DFT results

Within r2SCAN, N3Nb2V in P-3m1 is found to have an average DOS within approximately ±0.2 eV of the Fermi level of 0.585 states/eV per atom. Within PET-OMat-S (machine-learned potential), AuCu5Sn6 in P-3m1 is found to have a volume of 20 Å³/atom. Within r2SCAN, CdZnSnO4 in Imma (remark: doubtful: it includes the strain energy of another functional's geometry) is found to have a formation energy from the elements of -1.5 eV/atom. Al2GaInO6 in R3 was studied in PW91 (remark: doubtful: it includes the strain energy of another functional's geometry), where its formation energy from the elements equals -2.3 eV/atom. Within PBE+D2, AlB2N3 in Cmcm is found to have a calculated lowest direct bandgap of 2.582 eV. GeO8Pb2Si in Cmm2 was studied in PBE, where its volume equals 12 Å³/atom. CuIn2O6Sn in P-6m2 was studied in AM05, where its average DOS within approximately ±0.2 eV of the Fermi level equals 0.241 states/eV per atom, its spin polarization near the Fermi level equals 55.85 % and its maximum site-projected spin moment equals 0.570 μB. Within PET-OMAD-S (machine-learned potential), CN4Nb4Ta in P-6m2 is found to have a volume of 11 Å³/atom.